* cadmium mercury selenide (CdHg3Se4) (I-42m): DFT-PBEsol (remark: doubtful) κ_L (⊥ c, 300 K) 0.951 W m-1 K-1
* titanium tin sulfide (TiSnS4) (I-4): DFT-r2SCAN (remark: doubtful: two programs disagree under PBEsol) κ_L (⊥ c, 300 K) 1.587 W m-1 K-1